{"compound": "a-SiO₂ slab carrying 1.4 free OH per nm² of surface", "system": "etch step (*O)SiF3 + HF(g) + HF(g) → *OH + HF(g) + SiF4(g) (HF breaking the last Si-O back bond, with a second HF as the proton's relay; once the site has reacted with 2 HF), at the Si that starts bonded to F at 1.56, F at 1.57, F at 1.58 and O at 1.59 Å, whose 1.59 Å bond breaks, 1.45 nm² cell", "method": "transition-state theory on HSE06-D3(BJ)//r2SCAN+rVV10", "remark": "r2SCAN+rVV10 missed its lab check on barriers; a lower path may exist; one patch of a glass that a learned potential made; one site of one small amorphous model; the barrier may be largely the molecule's release from another site; the surface is metastable, as it has a lower form", "log₁₀ of the surface reaction rate constant k (s⁻¹) from the adsorbed state at 25 °C": -11.1, "log₁₀ of the surface reaction rate constant k (s⁻¹) from the adsorbed state at 250 °C": -1.1, "log₁₀ of the surface reaction rate constant k (s⁻¹) from the adsorbed state at 600 °C": 4.3}
{"compound": "2×1-reconstructed Ge(001), otherwise H-terminated", "system": "reaction C3H7* → H* + C3H6(g) (β-hydride elimination; the group's β H atom goes to the Ge atom that bore the alkyl) at the two atoms of one dimer (Ge-C3H7 and Ge-H), 2.56 nm² cell", "method": "transition-state theory on HSE06-D3(BJ)//r2SCAN+rVV10 with a CCSD(T) cluster correction", "remark": "not checked against measurements", "log10 of the rate constant in s⁻¹ at 300 °C": -17.0, "log10 of the rate constant in s⁻¹ at 400 °C": -12.4, "log10 of the rate constant in s⁻¹ at 500 °C": -9.0}
{"compound": "hydroxylated α-Al₂O₃(0001) with 15.3 bridging OH per nm²", "system": "reaction O-H* + GeF4 → O-GeF3* + HF (first ligand exchange), 1.37 nm² cell", "method": "transition-state theory on r2SCAN+rVV10", "remark": "this method missed its lab check on barriers; the products lie above the transition state", "log10 of the rate constant of crossing the barrier from an intermediate in s⁻¹, 100 °C": 6.2, "log10 of the rate constant of crossing the barrier from an intermediate in s⁻¹, 200 °C": 7.6, "log10 of the rate constant of crossing the barrier from an intermediate in s⁻¹, 300 °C": 8.6, "log10 of the rate constant of crossing the barrier from an intermediate in s⁻¹, 400 °C": 9.2}
{"compound": "Si(100)-(2×1):H with one H on each dimer atom", "system": "etch step (*Si)2(*SiH)SiF + HF(g) + H2O(g) → (*Si)2SiF2 + *SiH2 + H2O(g) (HF breaking the Si-Si dimer bond, with H2O as the proton's relay), 1.18 nm² cell", "method": "transition-state theory on RPBE//r2SCAN+rVV10", "remark": "r2SCAN+rVV10 missed its lab check on barriers", "log10 k (k in s⁻¹) at 25 °C, starting from the adsorbed state": -11.5}